Compound & Case & Functional & Remark & In 1s binding energy shift without final-state effects, relative to the In average in the defect-free film [eV] & Initial-state contribution to the In 1s binding energy shift, referenced to the same atom with no defect present [eV] \\
\hline
amorphous In-Ga-Zn oxide (In:Ga:Zn = 1:3:2) & In atom (bonded to 4 O; to 5 O without the defect; 3.12 Å from the defect) at an O vacancy holding two H (charge +2; as one H on metal and a hydroxyl; the missing O was bonded to 2 Ga and 1 Zn; nearest metals Ga at 1.9 Å, Ga at 2.0 Å, Zn at 2.9 Å, Ga at 3.3 Å and Ga at 3.3 Å) & DFT (r2SCAN) & not checked against measurements; a learned potential made the glass; without the cell's charged background, about 0.2 eV higher per unit of positive charge; with the core hole its sign may differ & 0.21 & 0.69 \\
non-crystalline In–Ga–Zn oxide with [In]:[Ga]:[Zn] = 4:1:1 & In atom (bonded to 6 O; to 5 O without the defect; 3.80 Å from the defect) at an O vacancy (charge +2; the missing O was bonded to 2 In, 1 Ga and 1 Zn; nearest metals Ga at 2.3 Å, In at 2.3 Å, In at 2.5 Å, Zn at 2.7 Å and In at 3.6 Å) & DFT (r2SCAN) & not checked against measurements; a learned potential made the glass; includes a lasting rearrangement of the glass; without the cell's charged background, about 0.2 eV higher per unit of positive charge; with the core hole its sign may differ & 0.32 & 0.13 \\
non-crystalline In–Ga–Zn oxide with [In]:[Ga]:[Zn] = 2:1:1 & In atom (bonded to 5 O; 3.78 Å from the defect) at an O vacancy holding one H (charge -1; as H on metal; the missing O was bonded to 1 Ga and 2 Zn; nearest metals Zn at 1.6 Å, Ga at 1.6 Å, Zn at 2.2 Å, Zn at 2.6 Å and In at 3.3 Å) & DFT (r2SCAN) & not checked against measurements; a learned potential made the glass; the structure isn't a minimum in HSE06; it may ionize in a larger cell; metals trap two of the electrons, and in HSE06 such forms are almost never as stable as charge +1; without the cell's charged background, about 0.2 eV higher per unit of positive charge; with the core hole its sign may differ & 0.10 & 0.14 \\
non-crystalline In–Ga–Zn oxide with [In]:[Ga]:[Zn] = 5:1:3 & In atom (bonded to 5 O; 3.39 Å from the defect) at interstitial H (charge +1; as a hydroxyl; nearest metals Zn at 2.4 Å, In at 2.6 Å, Ga at 2.6 Å, In at 2.8 Å and In at 3.1 Å) & DFT (r2SCAN) & not checked against measurements; a learned potential made the glass; without the cell's charged background, about 0.2 eV higher per unit of positive charge; with the core hole its sign may differ & 0.26 & 0.09 \\
low-density a-InGaZnO$_{4}$ model with ρ = 5.24 g·cm⁻³ & In atom (bonded to 6 O; 3.02 Å from the defect) at an O vacancy holding two H (charge +2; as one H on metal and a hydroxyl; the missing O was bonded to 2 Ga and 1 Zn; nearest metals Ga at 1.9 Å, Ga at 1.9 Å, Zn at 2.6 Å, In at 3.6 Å and Ga at 3.8 Å) & DFT (r2SCAN) & not checked against measurements; a learned potential made the glass; without the cell's charged background, about 0.2 eV higher per unit of positive charge; with the core hole its sign may differ & -0.42 & -0.21 \\
amorphous In-Zn oxide (In:Zn = 5:1) & In atom (bonded to 6 O; 3.76 Å from the defect) at interstitial H (charge +1; as a hydroxyl; nearest metals In at 2.4 Å, Zn at 2.5 Å, In at 2.6 Å, Zn at 2.9 Å and In at 3.2 Å) & DFT (r2SCAN) & not checked against measurements; a learned potential made the glass; without the cell's charged background, about 0.2 eV higher per unit of positive charge; with the core hole its sign may differ & -0.08 & 0.02 \\
non-crystalline In–Ga–Zn oxide with [In]:[Ga]:[Zn] = 2:1:2 & In atom (bonded to 5 O and 1 H; to 5 O without the defect; 2.44 Å from the defect) at interstitial H (charge -1; as H on metal; nearest metals Zn at 1.7 Å, In at 1.8 Å, In at 2.4 Å, In at 3.1 Å and Zn at 3.6 Å) & DFT (r2SCAN) & not checked against measurements; a learned potential made the glass; usually not the lowest form at this charge; without the cell's charged background, about 0.2 eV higher per unit of positive charge; with the core hole its sign may differ & 0.13 & -0.14 \\
a-InGaO (In:Ga = 3:1) & In atom (bonded to 5 O; to 6 O without the defect; 3.58 Å from the defect) at interstitial H (charge +1; as a hydroxyl; nearest metals In at 2.5 Å, In at 2.6 Å, In at 2.8 Å, In at 2.9 Å and In at 2.9 Å) & DFT (r2SCAN) & not checked against measurements; a learned potential made the glass; without the cell's charged background, about 0.2 eV higher per unit of positive charge; with the core hole its sign may differ & -0.13 & 0.17 \\